When Re5FeB2 [Amm2] is calculated with DFT (r2SCAN), the E_f is -0.17 eV atom⁻¹.